DFT results

With HSE06 hybrid DFT, we obtain for TiHfPb2O6 (P4mm, No. 99) a calculated Eg of 3.7 eV.

With r²SCAN+D3(BJ), we obtain for ordered Ge0.5Si1.5C3 (Cm, No. 8) a calculated Eg of 0.0 eV.

With HSE06@PBE, we obtain for Li4NCl (R-3m, No. 166) (-3% biaxial strain in (0001), no Poisson relaxation) a calculated Eg of 2.7 eV.

Calculations on TiHfGe2Si2 (F222, No. 22) (uniaxial strain ∥ [100]: -3%) with GGA-PBEsol yield a calculated Eg of 0.0 eV.

With r²SCAN+D3(BJ)-ATM, we obtain for TaBiCs4Cl12 (R-3m, No. 166) (-0.5% (0001) biaxial strain) a calculated Eg of 1.0 eV.

With GGA-PBEsol, we obtain for Na2CoNiO4 (P-3m1) a calculated Eg of 0.0 eV.

Calculations on TiZrCa2O6 (P4/mmm, No. 123) (using the Sr2ZrTiO6 cell parameters) with HSE06 hybrid DFT yield a calculated Eg of 3.1 eV.

Calculations on a 2D form of MnPS3 (biaxial strain ε∥ = +1.5%) with HSEsol yield a calculated Eg of 2.0 eV.